Computed values

At the r2SCAN+rVV10 level, the band of the antisymmetric C-H stretch of CH3 bonded to C (2 modes per cell) at the reacting site after the step O-MoCl4* + AlEt3 → O-MoEtCl3* + AlEt2Cl (earlier: MoCl5 binds at O-H and loses Cl as HCl) on (101) surface of α-cristobalite SiO₂ with 4.9 Q³ silanols/nm² (simulation cell of 1.6 nm²) (remark: not checked against measurements; the product may have lower forms) shows an infrared intensity per cell for polarization perpendicular to the surface of 2.1 km/mol.